Calculated properties

## Cu2Sb, (001) film, about 12 Å thick
PW91 results
DOS near E_F (about ±0.2 eV): 0.401 states/eV per atom